{"compound": "Sr10(AsO4)6(O2)", "space_group": "P-6", "method": "r2SCAN+rVV10", "net moment [μB per atom]": 0.00}
{"compound": "YMoO3", "space_group": "Pnma", "method": "r2SCAN+U+rVV10", "net moment [μB per atom]": 0.00}
{"compound": "Ni8O9", "space_group": "P-31m", "method": "r2SCAN+U", "remark": "the magnetic order is undecided", "net moment [μB per atom]": 0.59}
{"compound": "NaTh2Ga2Ge2N2", "space_group": "P-3m1", "method": "r2SCAN meta-GGA", "net moment [μB per atom]": 0.00}
{"compound": "TiNiB3", "space_group": "Cmcm", "method": "r2SCAN meta-GGA", "remark": "the magnetic order is undecided", "net moment [μB per atom]": 0.06}
{"compound": "KAgTe", "space_group": "P6_3/mmc", "method": "r2SCAN+rVV10", "net moment [μB per atom]": 0.00}
{"compound": "NiMnAl4O9", "space_group": "Cc", "method": "r2SCAN+U", "remark": "the magnetic order is undecided", "net moment [μB per atom]": 0.07}
{"compound": "BeV2O6", "space_group": "C2", "method": "r2SCAN meta-GGA", "net moment [μB per atom]": 0.00}